ReTb3O7 in Amm2 | r²SCAN and HSE06 | square of the largest thickness-shear coupling factor k 7.0 % | maximum effective transverse piezoelectric coefficient e31,f 1.01 C m⁻² | energy harvesting figure of merit in the optimum orientation 5.3 GPa
lithium niobate-type ZnGeO3 | r2SCAN | square of the largest thickness-shear coupling factor k 2.1 % | maximum effective transverse piezoelectric coefficient e31,f 0.53 C m⁻² | energy harvesting figure of merit in the optimum orientation 1.8 GPa
CdBeSe2 in Pmn21 | r2SCAN | square of the largest thickness-shear coupling factor k 0.5 % | maximum effective transverse piezoelectric coefficient e31,f 0.17 C m⁻² | energy harvesting figure of merit in the optimum orientation 0.33 GPa
ordered In0.875Al0.125Sb in F-43m | r²SCAN+rVV10 and r²SCAN | square of the largest thickness-shear coupling factor k 0.4 % | maximum effective transverse piezoelectric coefficient e31,f 0.13 C m⁻² | energy harvesting figure of merit in the optimum orientation 0.1 GPa
K3SbO3 in P213 | r2SCAN | square of the largest thickness-shear coupling factor k 0.7 % | maximum effective transverse piezoelectric coefficient e31,f 0.07 C m⁻² | energy harvesting figure of merit in the optimum orientation 0.09 GPa
WMg2CaN4 in Pmn21 | r2SCAN | square of the largest thickness-shear coupling factor k 13.9 % | maximum effective transverse piezoelectric coefficient e31,f 1.35 C m⁻² | energy harvesting figure of merit in the optimum orientation 17.6 GPa
Al11MgLaO19 in P63mc | r2SCAN | square of the largest thickness-shear coupling factor k 0.8 % | maximum effective transverse piezoelectric coefficient e31,f 0.33 C m⁻² | energy harvesting figure of merit in the optimum orientation 0.96 GPa
SrCu2B2O6 in I-42m | r²SCAN and HSE06 | square of the largest thickness-shear coupling factor k 0.1 % | maximum effective transverse piezoelectric coefficient e31,f 0.04 C m⁻² | energy harvesting figure of merit in the optimum orientation 0.03 GPa
ordered BeSnAs1.5P0.5 in C2 | r2SCAN | square of the largest thickness-shear coupling factor k 0.1 % | maximum effective transverse piezoelectric coefficient e31,f 0.10 C m⁻² | energy harvesting figure of merit in the optimum orientation 0.1 GPa
Sn3BaO4 in P-62c | r2SCAN | square of the largest thickness-shear coupling factor k 2.3 % | maximum effective transverse piezoelectric coefficient e31,f 0.26 C m⁻² | energy harvesting figure of merit in the optimum orientation 0.6 GPa
Mg2SiO4 in Cmc21 | r2SCAN | square of the largest thickness-shear coupling factor k 3.8 % | maximum effective transverse piezoelectric coefficient e31,f 1.83 C m⁻² | energy harvesting figure of merit in the optimum orientation 20.5 GPa
CdSb2 in Pna21 | r²SCAN+rVV10 and r²SCAN | square of the largest thickness-shear coupling factor k 0.3 % | maximum effective transverse piezoelectric coefficient e31,f 0.13 C m⁻² | energy harvesting figure of merit in the optimum orientation 0.14 GPa